{"formula": "LaIn3", "sg": "Pm-3m", "xc": "PET-OMat-S (machine-learned potential)", "V/N [A^3/atom]": 27.6}